Simulation summary

Q: What does PBEsol (partly with r2SCAN force constants) + T-matrix and Boltzmann transport give for Pb at the Si position in 3C-silicon carbide (space group #216) (1 × 10²⁰ neutral defects per cubic centimeter) (remark: the same calculation in r2SCAN missed its lab check; from a small supercell, whose images affect the defect strongly)?
A: The lattice thermal conductivity reduction at 300 K is 66 % and the excess thermal resistivity at 300 K is 4.1 m K/kW.